Computed values

We ran r2SCAN on Pb3Si (space group R3m) and found that its average volume per atom is 36 Å³/atom.

We ran PBEsol on a free-standing 2D crystal of ordered InTe0.5Se0.5 (strained +3% along both in-plane axes) (remark: doubtful) and found that its electron affinity (EA) is 4.8 eV.

We ran HSE06@PBE on rhombohedral B4N3P (space group R-3m, rhombohedral) (strained +1.5% in shear between [1-100] and [11-20]) and found that its computed VBM–CBM gap is 3.6 eV.

Experimentally, Ga0.75Al0.25As (alloy, F-43m) has a band gap of 1.81 eV (film, 300 K, direct, reflectivity). We ran GW (G0W0 from PBE) on trigonal ordered Ga0.75Al0.25As (space group P3m1, trigonal) (uniaxial strain ε = -1.5% along [0001]) and found that its computed min. direct gap is 1.280 eV.

When orthorhombic SnO (tin(II) oxide) (space group Pmn21, orthorhombic) (uniaxial strain ε = -1% along [001]) is calculated with rSCAN, the electron effective mass m* is 0.32 m0.

When tetragonal Li2MgSb (space group P4/mmm, tetragonal) is calculated with PET-OMAD-S (machine-learned potential), the lowest optical phonon frequency at Γ (imaginary shown as negative) is 125.8 cm^-1.

When tetragonal IrCo2Cu2Al10 (space group P4mm, tetragonal) ((001) in-plane biaxial strain of +1%) is calculated with PBEsol, the mean density of states in a window of roughly ±0.4 eV centred on E_F is 0.448 states/eV per atom and the strain energy per atom is 1.747 meV per atom.

We ran PBE+U on rhombohedral GeSc2TiO6 (space group R3, rhombohedral) and found that its computed VBM–CBM gap is 1.9 eV.

When monoclinic Cu2H2OS (space group Pm, monoclinic) (uniaxial strain ε = -0.8% along [010]) is calculated with PET-OMat-S+D3(BJ) (machine-learned potential) (remark: doubtful: it relaxed to a cell whose proportions differ from the given one's by over 8%), the strain energy per atom is 0.084 meV per atom and the σ (uniaxial, tension positive) is -0.367 GPa.

Experiment gives InP (F-43m) a formation enthalpy of -88.7 kJ/mol, or -0.46 eV/atom (298 K). When InP (space group P-6m2) is calculated with PBE, the ΔH_f is 0.2 eV/atom.

We ran rigid-ion Morse (force field) on monoclinic SnSi2O6 (space group C2, monoclinic) (remark: doubtful: it relaxed to a cell whose proportions differ from the given one's by over 8%) and found that its average volume per atom is 15 Å³/atom.

When trigonal TiTaWCo9 (space group P3m1, trigonal) is calculated with r2SCAN, the mean density of states in a window of roughly ±0.4 eV centred on E_F is 0.830 states/eV per atom.

We ran PBE+D3(BJ) on hexagonal ordered GaTe0.5Se0.5 (space group P-6m2, hexagonal) and found that its elastic tensor component C33 is 38.51 GPa, its elastic tensor component C44 is 9.61 GPa and its Poisson's ratio ν_H in the Hill approximation is 0.246.

When orthorhombic HfSn2SiO8 (space group Pmmm, orthorhombic) is calculated with PBE, the hole conductivity effective mass (directional harmonic mean) is 2.184 m0.

When tetragonal AgFeTaO4 (space group P4322, tetragonal) is calculated with PBE+U, the ΔH_f is -2.1 eV/atom.

We ran TPSS on orthorhombic Cs2PbO3 (space group Cmc21, orthorhombic) (P = 1 GPa) and found that its electron effective mass m* is 0.49 m0.